DD-PBE0 on HSE06 geometries gives a Cu–vacancy defect pair (Cu$_{\mathrm{Zn}}$–V$_{\mathrm{Zn}}$) in wurtzite zinc monoxide (q = -1, S = 1, approx. Cs point group) a spin population summed over all Cu atoms of 0.97 electrons, a spin population summed over all O atoms of 1.00 electrons and a spin population summed over all Zn atoms of 0.03 electrons.